Computed values

Task: estimate the PBEsol result for a substitutional Ni impurity at the Au site (Ni_Au) (site 1 of 3) in Sr2MgAu4Ge3 (space group P-4m2, no. 115) (sublattice concentration 1/16).
Answer: ΔE_sub 0.2 eV

Task: estimate the DD-r²SCANH result for a neutral Zn self-interstitial (Zn_i) in ordered Mg0.375Cd0.375Zn0.25S (space group P-4, no. 81) (simulation box of 32 atoms).
Answer: computed largest energy gap near the Fermi level 1.639 eV and computed energy gap between occupied and unoccupied states 1.633 eV

Task: estimate the r²SCAN result for Y3ZrRh4 (space group P4/mmm).
Answer: length of lattice vector a 3.350 Å and unit cell dimension c 13.84 Å

Task: estimate the WC result for Ni substituting for Al in delafossite AgAlO2 (space group R-3m) (25% Ni).
Answer: cell spin magnetic moment 1 μB and largest on-site spin moment 0.778 μB

Q: What does WC give for CsAsH2(010) (space group Cm, no. 8) (5.9 Å thick film)?
A: The ionization potential is 3.2 eV.

Q: What does r²SCAN+rVV10 give for MnIr2Ni6(001) (space group P-1, no. 2) (5.4 Å thick film) (remark: not the ground state)?
A: The density of states within about 0.2 eV of the Fermi energy is 0.821 states/eV per atom, the spin polarization near E_F is -28.02 % and the largest on-site spin moment is 3.500 μB.

Task: estimate the LDA result for MgYAl(10-10) (space group P-62m, no. 189) (19.0 Å thick film).
Answer: E_vac − E_F 3.4 eV

Q: What does r²SCAN give for a substitutional Pb impurity at the Mg site (Pb_Mg) in SrMg2Rh2 (space group I4/mmm, no. 139) (sublattice concentration 1/10)?
A: The length of lattice vector a is 4.349 Å, the unit cell dimension c is 11.22 Å, the average distance from the dopant site to its 4 nearest neighbors is 2.694 Å and the lattice volume change on a per-atom basis is 1.153 %.

Q: What does r²SCAN+rVV10 give for Ca substituting for Y in YB4 (space group P4/mbm) (1 in 8)?
A: The ΔE_sub is 1.0 eV.

Task: estimate the PET-OMat-S (machine-learned potential) result for Sr3Mn2NiO9 (space group P-3m1).
Answer: Θ_D (elastic) 493.4 K

Q: What does HSE06 give for a neutral Ni-on-Cu antisite (next to 11 Cu and 1 Ni) in CoNi2Cu5 (space group Pm) (32-atom cell, from the pure elements) (remark: doubtful: it includes the strain energy of another functional's geometry)?
A: The formation energy is -0.1 eV.

Q: What does AM05 give for La6GaSn2 (space group P-62m, no. 189) (remark: doubtful: it includes the strain energy of another functional's geometry)?
A: The formation enthalpy is -0.5 eV atom⁻¹.

Q: What does OFR2 give for a neutral N interstitial (N_i) in As (space group P-3m1, no. 164) (simulation box of 36 atoms)?
A: The computed energy gap between occupied and unoccupied states is 0.000 eV.

Task: estimate the PBEsol+DMFT result for Cu2FeSiSe4 (space group Fmm2, no. 42) (remark: not the ground state).
Answer: largest screened d-shell local moment in the paramagnetic phase 3.827 μB and max. d-shell μ_inst 3.859 μB

Task: estimate the MN15 result for a substitutional Bi impurity at the Mg site (Bi_Mg) in Rb3MgH5 (space group I4/mcm, no. 140) (sublattice concentration 1/4).
Answer: computed largest energy gap near the Fermi level 3.107 eV, computed energy gap between occupied and unoccupied states 3.107 eV, cell spin magnetic moment 1 μB and largest on-site spin moment 0.322 μB

Task: estimate the HSE03 result for Ti4CuAl3(11-20) (space group R3m, no. 160) (5.7 Å thick film) (remark: doubtful: the cells may differ in a second way, such as a distortion that only some of them made, so their differences needn't come from the stated change).
Answer: E_vac − E_F 3.6 eV

Q: What does r²SCAN+SOC give for Hf2TiNbN4(100) (space group I-4m2, no. 119) (11.0 Å thick film)?
A: The computed bandgap is 0.0 eV.

Q: What does HSE06 give for Sc8As3PSe4 (space group R-3m, no. 166)?
A: The formation enthalpy is -1.8 eV atom⁻¹.

Q: What does PBEsol give for BaScAgS2Se (space group Cmcm) (remark: without LO-TO splitting)?
A: The ω_max(Γ) is 302 cm⁻¹.

Q: What does LAK give for a neutral Ge-on-Si antisite in GeSiO4 (space group P-421m) (24-atom cell, from the pure elements) (remark: doubtful: it includes the strain energy of another functional's geometry)?
A: The formation energy is 3.2 eV.

Task: estimate the HSEsol result for Cs2SnCl4Br2(100) (space group I4/mmm, no. 139) (7.5 Å thick film).
Answer: ionization potential 7.8 eV

Task: estimate the r²SCAN+rVV10 result for TaSn2 (space group I4/mcm, no. 140).
Answer: density of states within about 0.4 eV of the Fermi energy 0.507 states/eV per atom

Task: estimate the HSE06 result for TlGeSbBr6(11-20) (space group P312, no. 149) (7.1 Å thick film).
Answer: ionization potential 6.7 eV

Q: What does HSE06 give for a film with its surfaces parallel to the (100) planes of Mg2LaSnGe (thickness ~9 Å, In replacing the outermost Mg atoms)?
A: The computed bandgap is 0.0 eV.